First-principles data

Compound & Space group & System & Theory & Remark & Result \\
\hline
O at a subsurface interstitial site of Ir(111) & - & weakest-bound O at 15.5 atoms/nm² (9/cell), most stable subsurface site at depth ≤ 2.15 Å, others still adsorbed & rev-vdW-DF2 & this method missed its lab check on pure metals; metastable, as a structure with a displaced host atom lies lower; reference state: metastable, as a structure with a displaced host atom lies lower & energy relative to the adsorbed state O* 1.23 eV \\
chlorinated rutile TiO2(110) (2.6 terminal Cl/nm², 2.6 bridging Cl/nm²) & - & etch step *TiCl + *O + HF(g) + H2O(g) → *TiCl-F + *O-H + H2O(g) (HF splitting its H-F bond over TiCl and O, with H2O as the proton's relay), periodic surface cell, 1.15 nm² in area & r²SCAN+rVV10 & includes the strain of a crowded layer; sensitive to the slab's thickness & ΔZPE of co-adsorption of both reactants, pre-reaction 0.18 eV \\
AlN (P63mc) with O on 1.39% of the N sites (6.7×10²⁰ cm⁻³) & - & periodic array of neutral dopants, at the undoped r2SCAN lattice, no spin-orbit coupling & TASK on r²SCAN geometries & the same calculation in HSE06 missed its lab check & m*_opt ∥ c (undoped host, rigid bands, same n) 0.437 m_0; conductivity effective mass perpendicular to c (pristine host, rigid-band model, same electron density) 0.461 m_0 \\
wurtzite AlN & #186 & O–Si complex (O(N)–Si(Al)), charge +1, spin 1/2, about Cs symmetry, nucleus: Si with 3 N at 1.78 Å, part of the defect and with the most spin & r²SCAN on HSE06 geometries & this charge is never the stable one & net spin within the atom's Voronoi cell 0.508 electrons \\
an intermediate of the gas-phase ligand exchange Ta((CH3)3CN)(N(CH3)2)3 + SiH2I2 → Ta((CH3)3CN)(N(CH3)2)2I + SiH2IN(CH3)2 & - & singlet, with both the old and the new bonds & PW6B95-D3(BJ)//ωB97X-D3(BJ) & not checked against measurements & relative enthalpy ΔH at 298 K (isolated reactants taken as zero) -45.9 kJ/mol \\
Cu & #225 & cleavage through a sheet of As on Cu sites in the (100) plane, As coverage 3.92 atoms nm⁻² or 1 per 4 primitive 1×1 cells, no net cell charge, cleavage through a 1.79 Å interlayer gap & RPBE on rescaled r²SCAN geometries & not checked against measurements & W_sep(with As) − W_sep(pure) per As atom for rigid cleavage -0.89 eV; σ_max of the rigid traction–separation curve (estimated at the r²SCAN peak position) 14.8 GPa; peak traction change Δσ_max/σ_max,0 relative to the pure crystal (estimated at the r²SCAN peak opening) -18.7 % \\
reaction Ni(iPr-dad)2* → Ni(CH3CH(CH3)NCHCHNC(CH3)CH3)(iPr-dad)* + H* on Ni/Si-terminated NiSi(111) precovered with 3.9 CH3 per nm² & - & 1.54 nm² cell, iPr-dad: 1,4-diisopropyl-1,4-diazabutadiene & optB88-vdW//rev-vdW-DF2 & the same calculation in rev-vdW-DF2 missed its lab check on clean surfaces' barriers & intrinsic activation energy of the surface step, from the adsorbed reactant 0.71 eV \\
Al(C2H5)I adsorbed on Al/Cu-terminated θ-CuAl2(101) & - & - & r²SCAN+rVV10//rev-vdW-DF2 & the same calculation in rev-vdW-DF2 missed its lab check & formation energy relative to Al(s), CH4(g), HI(g) and H2(g) -0.74 eV \\
P-doped GaAs (F-43m, 6.9×10²⁰ cm⁻³, 3.12% of As sites substituted) & - & neutral dopants in a periodic supercell, undoped r2SCAN lattice parameters, without SOC & r2SCAN & not checked against measurements & free carriers per dopant in the host bands 0.00 \\
hydroxylated m-HfO2(001) slab with 7.6 bridge-bonded OH per nm² of surface & - & surface O atom (bonded to 2 Hf, and to Zn of the adsorbate; 0.7 Å below the adsorbate-free surface's top heavy atom; one of 2 alike) beside the adsorbed product of the step O-H* + ZnEt2 → O-ZnEt* + C2H6, at a coverage of 0.95/nm² & r²SCAN ΔSCF on r²SCAN+rVV10 geometries & its lab check passed, but had no case like this; the product may have lower forms & binding energy E_b of the oxygen 1s level with respect to the vacuum level of the surface without adsorbates (calibrated to one measured line) 534.85 eV; O 1s BE shift from the substrate signal -0.45 eV; initial-state part of BE(O 1s) − BE(substrate O 1s) -0.50 eV; core-hole screening contribution to the O 1s BE shift relative to the substrate signal 0.05 eV \\
reaction SiH2SiH2* → 2 SiH2* on Ni-terminated δ-Ni2Si(100) (axes b < a < c) precovered with 2.9 PF3 per nm² & - & slab area 1.05 × 10⁻¹⁴ cm² per cell & rev-vdW-DF2 & the layer rearranges into a higher form than its reference, and a lower one may exist; an earlier saddle may be higher & Si–Si distance at the transition state (breaking bond) 4.38 Å; absolute value of the transition-state imaginary frequency, frozen slab 61 1/cm; Bader charge on the adsorbate in the transition state (net) 0.59 e; ZPE correction to E_a,fwd -0.01 eV \\
a 6-atom Fe cluster on Ag(111) & - & unreacted with the surface & RPBE & the same calculation in r2SCAN+rVV10 missed its lab check & energy difference between heaped or upright and flat-lying structures (former minus latter) -0.71 eV \\
antipolar orthorhombic Pbca Hf0.5Zr0.5O2 with a calcium cation fraction of 6.25% and a compensating oxygen-vacancy concentration of 3.12% of O sites & - & lattice-matched to the polar phase's (001) plane under 0% biaxial strain, own minimum-energy orientation, cation disorder from a single Hf15Zr15Ca2O62 SQS & PBEsol & not checked against measurements & smallest of the three pseudocubic lattice parameters 5.039 Å; length of the middle pseudocubic axis 5.087 Å; longest pseudocubic lattice parameter 5.249 Å \\
AuAl2 intermetallic & #225 & - & RPBE on rescaled r²SCAN geometries & not checked against measurements & bulk Sharvin conductance per unit area in the [011] direction at 300 K 0.698 ×10¹⁵ S/m² \\
2H-MoTe2 & #194 & interstitial Cr & r²SCAN+rVV10 with HSE06 band edges & a lower state may be missing; less sure for a partly filled d or f shell & (2+/+) CTL above the VBM 0.38 eV; (2+/+) CTL below the CBM 0.81 eV; (+/−) CTL above the VBM 0.77 eV; (+/−) CTL below the CBM 0.42 eV \\
tetragonal (P42/nmc) ZrO2 co-doped with 6.25 at.% Ba and 12.5 at.% Nb (cation basis) & - & zero stress, one Zr26Nb4Ba2O64 special quasirandom structure (SQS) & HSE06 & not checked against measurements; the tetragonal cell is distorted, and is tetragonal only on average & calculated E_g (counting any defect levels) 4.73 eV \\
gas-phase reaction of IrCl(CO)2 with SiH2Cl2 giving the oxidative-addition product Ir(SiH2Cl)Cl2(CO)2 & - & - & ωB97M-V//ωB97X-D3(BJ) & this method missed its lab check on transition metals' reaction enthalpies & molar Gibbs energy change on reaction at 100 °C and a pressure of 1 bar -17.9 kJ/mol; molar Gibbs energy change on reaction at 200 °C and a pressure of 1 bar -0.1 kJ/mol; molar Gibbs energy change on reaction at 300 °C and a pressure of 1 bar 17.6 kJ/mol; molar Gibbs energy change on reaction at 400 °C and a pressure of 1 bar 35.1 kJ/mol \\
splitting of surface-bound SiIOCH3 into surface-bound CH3O and SiI on the Si-terminated (210) face of HfSi (b shortest, a longest) & - & - & harmonic transition-state theory on optB88-vdW//rev-vdW-DF2 & the same calculation in rev-vdW-DF2 missed its lab check on barriers & 200 °C forward rate constant, log10(k/s⁻¹) 7.8; 300 °C forward rate constant, log10(k/s⁻¹) 8.8; 400 °C forward rate constant, log10(k/s⁻¹) 9.5; log10 k_b (s⁻¹ per site, unit coverages) at 300 °C 8.2 \\
SiO2/Si(110) & - & Si dangling bond (backed by three Si, a centre of the Pb family) near the interface, 0.8 Å into the Si from interface 2, total charge 0, reaction: Si• + H2 → Si-H + H & r²SCAN+rVV10 & one path at one site in one model; the same calculation in HSE06 missed its lab check & ΔE_rxn (separated reactants → separated products) 1.31 eV \\
gas-phase ligand exchange Ni(acac)2 + SiCl4 → Ni(acac)Cl + SiCl3OC(CH3)(CHC(CH3)(O)) & - & acac: acetylacetonate & transition-state theory with Eckart tunneling on PW6B95-D3(BJ)//ωB97X-D3(BJ) & not checked against measurements; a ground state's spin is unsure; overstated, as the saddle lies below the reactants & log10 k_HPL at 100 °C (k in cm³/molecule/s) -17.1; log10 k_HPL at 200 °C (k in cm³/molecule/s) -16.8; log10 k_HPL at 300 °C (k in cm³/molecule/s) -16.7; log10 k_HPL at 400 °C (k in cm³/molecule/s) -16.5 \\
amorphous In-Ga-Zn-O (In:Ga:Zn = 2:1:2) & - & Ga atom (bonded to 4 O; 3.25 Å from the defect) at an O vacancy (charge +2; the missing O was bonded to 2 In and 1 Ga; nearest metals Ga at 2.0 Å, In at 2.4 Å, In at 2.4 Å, Zn at 3.1 Å and Ga at 3.3 Å) & HSE06 on r²SCAN geometries & such values missed their lab check; a learned potential made the glass & nuclear quadrupole coupling constant C_Q of ⁷¹Ga 15.0 MHz \\
GeSe2 with an amorphous structure & - & one N2 molecule & r²SCAN+rVV10 & not checked against measurements; a learned potential made the glass; in some cells the top is approximate, as no saddle converged & median of E_TS − E_gas for permeation over 5 cells (TS: highest point of the easiest path through the glass, gas: free-gas reference state) 0.63 eV; zero-point-corrected permeation barrier (maximum along the most favorable pathway through the glass, referenced to the isolated gas-phase species, median of 5 simulation cells) 0.66 eV \\
hydroxylated h-La2O3(0001) with 10.0 OH nm⁻² & - & surface O atom (bonded to 3 La, and to Zr of the adsorbate; 0.9 Å below the adsorbate-free surface's top heavy atom) beside the adsorbed product of the step O-H* + ZrCl4 → O-ZrCl3* + HCl, at a coverage of 0.83/nm² & PBEsol ΔSCF on r²SCAN+rVV10 geometries & its lab check passed, but had no case like this; one of several forms of this termination; the surface is metastable, as it has a lower form; the substrate's O line converged slowly; the product may have lower forms; a little less sure, as it converged slowly & O 1s BE shift from the substrate signal 0.99 eV \\
H_i in a-Ga-Zn-O (Ga:Zn = 1:5) & - & - & r2SCAN & a learned potential made the glass; the activation energy is too high, to judge by measurements & σ_Em,LR over samples, from the deepest site, q = +1 0.22 eV \\